DFT results

DFT (r2SCAN) gives orthorhombic LiRbO (space group Pnma, no. 62) a ΔE$_f$ of -1.52 eV/atom. r2SCAN+U gives cubic Mo$_2$MgO$_4$ (space group Fd-3m, no. 227) a ΔE$_f$ of -2.25 eV/atom.